Simulation summary

transition-state theory on optB88-vdW//r2SCAN+rVV10 (no better than guessing on published processes) gives the initial uptake of RuO4 with no inhibitor on W(110), with half a layer of O in threefold hollows (2×1) versus amorphous SiO2 with 4.1 OH per nm² (precursor at 10 Pa) (remark: r2SCAN+rVV10 missed its lab check on sticking probabilities; first steps on ideal surfaces, not a film's selectivity; one patch of a glass that a learned potential made; the limits are for a further step that takes 1 s or no time; the slab has a lower form; this approach missed its lab check on selectivity; uptake on O-covered W may be too high) a lower limit of log10 of the uptake rate on oxygen-covered tungsten over that on SiO$_{2}$ at 150 °C of 10.1, a lower limit of log10 of the uptake rate on oxygen-covered tungsten over that on SiO$_{2}$ at 250 °C of 9.0, a lower limit of log10 of the uptake rate on oxygen-covered tungsten over that on SiO$_{2}$ at 350 °C of 8.2, an upper limit of the log₁₀ uptake-rate ratio, O-covered W to SiO$_{2}$, at 150 °C of 22.2, an upper limit of the log₁₀ uptake-rate ratio, O-covered W to SiO$_{2}$, at 250 °C of 21.1 and an upper limit of the log₁₀ uptake-rate ratio, O-covered W to SiO$_{2}$, at 350 °C of 20.3.